Simulation summary

Formula, System, Method, Result
[Co(C₄H₄O₆)(H₂O)₄]⁺ dissolved in water, "octahedral, singlet, ligand bound by 1 alcohol O and 1 carboxyl O, protonated at alcohol O and carboxyl O; ligand, in any protonation state: L-tartrate", B3LYP-D4/C-PCM with 12 explicit outer waters, mean bond length from Co to the ligand's alcohol O 1.861 Å; mean bond length from Co to the ligand's carboxyl O 1.869 Å; mean bond length from Co to water 1.948 Å; number of hydrogen bonds donated to the outer waters 8; number of hydrogen bonds accepted from the outer waters 5
[Co(C₄H₃O₆)(H₂O)₃]⁻ anion in water, "octahedral, quartet, ligand bound by 1 alcohol O, 1 alcohol OH and 1 carboxyl O, protonated at coordinated alcohol O; ligand, in any protonation state: L-tartrate", B3LYP-D4/C-PCM with 12 explicit outer waters, mean bond length from Co to the ligand's alcohol O 2.017 Å; mean bond length from Co to the ligand's carboxyl O 2.113 Å; mean bond length from Co to the ligand's alcohol OH 2.328 Å; mean bond length from Co to water 2.123 Å; number of hydrogen bonds donated to the outer waters 4; number of hydrogen bonds accepted from the outer waters 8